{"compound": "TlGdSe2", "space_group": "R-3m, rhombohedral", "method": "r2SCAN+rVV10", "Tl RMS displacement per axis at 298 K [angstrom]": 0.151, "Gd RMS displacement per axis at 298 K [angstrom]": 0.095, "Se RMS displacement per axis at 298 K [angstrom]": 0.100}
{"compound": "Ag5Cr2F12", "space_group": "C2/m, monoclinic", "method": "r2SCAN+U", "Ag RMS displacement per axis at 298 K [angstrom]": 0.141, "Cr RMS displacement per axis at 298 K [angstrom]": 0.111, "F RMS displacement per axis at 298 K [angstrom]": 0.152}